Simulation summary

Task: estimate the r2SCAN+rVV10 result for CuPaSe4Tl (space group P2_1/m, #11).
Answer: enthalpy of formation -0.96 eV/atom

Q: What does r2SCAN+rVV10 give for BiRb3Sc2Se6 (space group C2/m, #12)?
A: The enthalpy of formation is -1.55 eV/atom.

Q: What does r2SCAN meta-GGA give for LaPd4Ga8 (space group I4/mmm)?
A: The enthalpy of formation is -0.56 eV/atom.

Task: estimate the r2SCAN meta-GGA result for K3NbO9P2 (space group P2_1/c, #14).
Answer: enthalpy of formation -2.60 eV/atom

Q: What does r2SCAN meta-GGA give for AcAg2F6 (space group C2/m, #12)?
A: The enthalpy of formation is -2.67 eV/atom.

Task: estimate the r2SCAN meta-GGA result for Ca2PtZn3 (space group P6_3/mmc, #194).
Answer: enthalpy of formation -0.59 eV/atom

Q: What does r2SCAN+rVV10 give for GeTe3Y4 (space group Cmmm, #65)?
A: The enthalpy of formation is -1.54 eV/atom.

Task: estimate the r2SCAN meta-GGA result for Cu3Zn7 (space group C2/m, #12).
Answer: enthalpy of formation -0.06 eV/atom

Task: estimate the r2SCAN+rVV10 result for Ag2GeSiSe4 (space group Pmn21).
Answer: enthalpy of formation -0.26 eV/atom

Q: What does r2SCAN meta-GGA give for NaO8PrSe2 (space group P-1, #2)?
A: The enthalpy of formation is -1.66 eV/atom.

Task: estimate the r2SCAN meta-GGA result for Sc3Al (space group Pm-3m).
Answer: enthalpy of formation -0.26 eV/atom

Task: estimate the r2SCAN meta-GGA result for B7FeY3 (space group Cmcm, #63).
Answer: enthalpy of formation -0.60 eV/atom

Q: What does r2SCAN meta-GGA give for Co2LaSn2 (space group C2/m, #12)?
A: The enthalpy of formation is -0.30 eV/atom.

Task: estimate the r2SCAN meta-GGA result for C15 Laves phase CeIr2.
Answer: enthalpy of formation -0.82 eV/atom

Q: What does r2SCAN+rVV10 give for C38H28N2O8 (space group P-1, #2)?
A: The enthalpy of formation is -0.21 eV/atom.

Task: estimate the r2SCAN meta-GGA result for Ge3Hf4Mo (space group I4/mcm, #140).
Answer: enthalpy of formation -0.64 eV/atom

Task: estimate the r2SCAN+rVV10 result for Ag3CrSe4 (space group P-43m).
Answer: enthalpy of formation -0.14 eV/atom

Q: What does r2SCAN+U give for Cs3Mo6O38P10 (space group P-1, #2)?
A: The enthalpy of formation is -2.40 eV/atom.

Task: estimate the r2SCAN+rVV10 result for Ba4BiBrTe2 (space group I4/mmm, #139).
Answer: enthalpy of formation -1.91 eV/atom

Q: What does r2SCAN meta-GGA give for CoFe2Rh (space group P4/mmm, #123)?
A: The enthalpy of formation is -0.22 eV/atom.

Q: What does r2SCAN+rVV10 give for HoSc2Te6Tl3 (space group C2/m, #12)?
A: The enthalpy of formation is -1.12 eV/atom.

Task: estimate the r2SCAN meta-GGA result for Co3Mn2Nb (space group Cmmm, #65).
Answer: enthalpy of formation -0.20 eV/atom

Task: estimate the r2SCAN meta-GGA result for FSi6Sr10 (space group I-42m, #121).
Answer: enthalpy of formation -0.82 eV/atom

Task: estimate the r2SCAN+rVV10 result for Ca6GaSb2 (space group P-62m).
Answer: enthalpy of formation -0.83 eV/atom